{"compound": "W2Mo2S5Se3", "space_group": "Pm, monoclinic", "system": "neutral sulfur antisite on the molybdenum site (S_Mo) (next to 5 S and 1 Se), 24-atom supercell, elemental reference states", "method": "DFT-LDA", "remark": "doubtful: it includes the strain energy of another functional's geometry", "defect formation energy [eV]": 5.43}
{"compound": "ferroelectric LiNbO3", "system": "(11-20) facet, 10.1 Å slab", "method": "HSE06@PBE", "EA [eV]": 3.06, "lab value": "LiNbO3 (R3c): electron affinity = 1.5 eV"}
{"compound": "Sr2SeS", "space_group": "P4/mmm, tetragonal", "method": "DFT (PBEsol)", "mean atomic volume [A^3/atom]": 28.3}
{"compound": "Laves phase CsBi2", "space_group": "Fd-3m", "system": "neutral Bi interstitial, 24-atom cell", "method": "r2SCAN meta-GGA", "maximum host-atom displacement [Å]": 0.902}
{"compound": "Sn4GeC3", "space_group": "P-43m, cubic", "method": "DFT (PBEsol)", "G_VRH [GPa]": 55.45, "Young's modulus (Voigt–Reuss–Hill average) [GPa]": 140.6, "ω_max(Γ) of the simulation cell [cm⁻¹]": 516.7, "mixing enthalpy with respect to F-43m SnGe and F-43m SnC [meV per atom]": 218.0}
{"compound": "Cd2SO", "space_group": "P4/mmm, tetragonal", "method": "DFT-LDA", "remark": "doubtful", "near-Fermi-level density of states (DOS, window half-width ≈ 0.4 eV) [states/eV per atom]": 0.041}
{"compound": "LaYTaNbO8", "space_group": "C2", "method": "DFT (PBEsol)", "crystal density [g/cm³]": 6.806, "average distance from each atom to its closest neighbor [Å]": 1.971, "a-axis lattice constant [Å]": 7.082, "b lattice parameter [Å]": 11.12, "c [Å]": 5.100, "lattice angle β of the conventional cell [°]": 130.1}
{"compound": "Hf4S2Se3Te3", "space_group": "P3m1, trigonal", "system": "zirconium replacing hafnium (Zr_Hf) (site 3 of 4), site fraction 1/12", "method": "PBE+D3(BJ)", "remark": "doubtful", "near-Fermi-level density of states (DOS, window half-width ≈ 0.4 eV) [states/eV per atom]": 0.202}